colquiriite-type LiCaVF6 (P-31c): theory against experiment

Lattice constant c. Calculations give 9.93 Å with DFT (PBE) and 9.906 Å with PBE+U. In the lab it is 9.78 Å (LiCaAlF6 type).

Lattice constant a. Calculations give 5.197 Å with DFT (PBE) and 5.223 Å with PBE+U. Measurements give 5.131 Å (LiCaAlF6 type).